Compound, Case, Functional, Remark, Relative energy E_rel with the polar configuration as reference [meV per 4-atom cell]
"2D SnS (monolayer, SnS prototype)", "at +1% biaxial strain, in a form with the polar displacement turned along the zigzag axis, on the polar form's lattice", r²SCAN+rVV10, not checked against measurements, 132.86
1L-SnSe in the SnS-type phase, "at +4% strain along the zigzag axis with the other axis held, in a form with no polar shift, on the polar form's lattice", r²SCAN+rVV10, not checked against measurements, 91.22
1L-SnTe in the SnS-type phase, "at +4% strain along the armchair axis with the other axis held, in a form with no polar shift, on the polar form's lattice", r²SCAN, not checked against measurements, 123.53
an SnS-type monolayer of GeSe, "at +2% biaxial strain, in a form with the polar displacement turned along the zigzag axis, on the polar form's lattice", PBEsol, not checked against measurements, 36.97
1L-GeS in the SnS-type phase, "at +4% strain along the armchair axis with the other axis held, in a form with the polar displacement turned along the zigzag axis, on the polar form's lattice", r²SCAN+rVV10, not checked against measurements, 1057.91